r2SCAN meta-GGA predicts that Hf<sub>3</sub>GeO<sub>8</sub> [I-42m] has a shear modulus G of 54 GPa and a Young's modulus of 149 GPa.
r2SCAN meta-GGA predicts that Zn<sub>3</sub>Sr<sub>4</sub>Si<sub>5</sub> [P-6m2] has a shear modulus G of 38 GPa and a Young's modulus of 93 GPa.